Calculated properties

Formula & Symmetry & System & Method & Remark & Classical barrier for hole capture at charge state +3 (configuration-coordinate diagram) [eV] & Marcus barrier for hole capture in charge state +3 [eV] \\
\hline
monoclinic HfO$_2$ & P2$_1$/c & As replacing O (AsO), on the O site with 4 Hf neighbours at a mean 2.20 Å, net spin 1 μB at charge +4 and 0 μB at charge +3 & HISS & it has rearranged away from the named sites; one charge is never the lowest (negative U); an unsure charge correction; the host also self-traps holes; such barriers missed their lab check, and real ones can be far lower & 0.28 & 0.24 \\